Simulation summary

RuCuZnGa in Pmmm, 99Ru Mössbauer parameters / r2SCAN / isomeric shift of ruthenium referred to Ru metal: -0.62 mm/s / ruthenium nuclear quadrupole coupling e²Qq: -0.18 mm/s / principal component of the electric field gradient at the ruthenium site: -2.28 ×10²¹ V/m² / Ru quadrupolar asymmetry parameter η_Q: 0.14